Simulation summary

- GeO₆SiSr₂ (space group No. 123), 1/1 superlattice: SevenNet-l3i5 (machine-learned potential) energy of formation -2.4 eV per atom
- HfTiIr2 (space group P4/mmm), 1 + 1 superlattice: vdW-DF3-opt1 density of states within about 0.4 eV of the Fermi level 0.905 states/eV per atom
- Cr2Co2SiGe (space group P-6m2), 3 + 3 superlattice: PET-OMat-S (machine-learned potential) volume 12 Å³ per atom
- CdMgTe₂ (space group No. 59), 4/4 superlattice: r²SCAN volume 27 Å³ per atom
- CRuY₂Zn (space group No. 123): WC density of states within about 0.4 eV of the Fermi level 0.393 states/eV per atom
- K₆OSSe (space group No. 156), 1/1 superlattice: LDA onset of strong absorption (10 per μm) 2.846 eV, reflectance at 589 nm 15.14 %, refractive index at 589 nm 2.263, extinction coefficient at 589 nm 0.141, refractive index at 193 nm 1.078, extinction coefficient at 193 nm 1.283
- AgC₂Rb (space group No. 131): PET-OMAD-S (machine-learned potential) volume 27 Å³ per atom
- GaGeHf₄ (space group No. 125), 1/1 superlattice: AM05 volume 19 Å³ per atom